Calculated properties

formula  space group  case  measured  theory  remark  result
MnAl  Pm-3m  -  MnAl (τ, P4/mmm): ordered moment 1.94 μB (for Mn)  HISS  -  density of states within about 0.4 eV of the Fermi level 0.294 states/eV per atom; spin polarisation near the Fermi level -52.42 %; largest spin moment on one atom 4.038 μB
ordered In0.75Al0.25N  P3m1  Sn replacing Al (site 2 of 2), x_Sn = 25%  -  r²SCAN  -  calculated gap between filled and empty levels 0.000 eV
Sr2CdSb2  Cmc2_1  -  -  HSE06  -  calculated band gap 1.25 eV
Y4Fe4InGa  C2/m  -  -  r²SCAN  -  transverse speed of sound in a polycrystal 2.457 km/s; elastic Debye temperature 301.3 K
Ti2In  P63/mmc  (11-20) surface, 4.7 Å film  -  PBEsol  -  work function 4.35 eV
Zr2TiN  Immm  (100) surface, 8.2 Å film  -  r²SCAN  -  work function 2.80 eV
HfZr2N  Cmc2_1  neutral vacancy on the N sublattice, 32-atom simulation cell, with respect to the elemental phases  -  HSE06  doubtful: it includes the strain energy of another functional's geometry  formation energy 3.98 eV
Sc5AgSe8  F-43m  -  -  N12  -  formation energy -1.34 eV/atom